formula & symmetry & system & functional & remark & formation energy [eV] \\
\hline
Ge$_{5}$Si$_{2}$C & Cm & neutral interstitial lithium atom, pure-element reservoirs, 32-atom supercell & r²SCAN & - & 0.1 \\
ZrFe$_{6}$Ge$_{6}$ & P6/mmm & neutral iron-on-germanium antisite defect (site 2 of 3), pure-element reservoirs, 39-atom supercell & r²SCAN & not the ground state; doubtful: it includes the strain energy of another functional's geometry & 0.4 \\
BaYCu$_{2}$Ge$_{2}$ & P$\bar{3}$m1 & neutral barium vacancy, pure-element reservoirs, 24-atom supercell & GGA-PBEsol & - & 3.3 \\
ScAsO$_{3}$ & R3m & neutral interstitial neon atom, pure-element reservoirs, 35-atom supercell & rSCAN & doubtful: it includes the strain energy of another functional's geometry & 0.7 \\